Calculations on the reactant complex of the gas-phase abstraction Cu(hfac)(vtms) + H → Cu(Si(CH2)(CH3)2(CHCH2))(hfac) + H2 (doublet; hfac: hexafluoroacetylacetonate, vtms: vinyltrimethylsilane, SiC5H12) with PBE0-D3(BJ)//ωB97X-D3(BJ) (remark: not checked against measurements) yield an enthalpy at 298 K relative to the separated reactants of -46.7 kJ/mol.
With r²SCAN-D4//ωB97X-D3(BJ), we obtain for the product complex of the gas-phase protolysis Hf(CH3O)4 + PH3 → Hf(CH3O)3(PH2) + CH3OH (singlet) (remark: not checked against measurements) an enthalpy at 298 K relative to the separated reactants of 53.1 kJ/mol.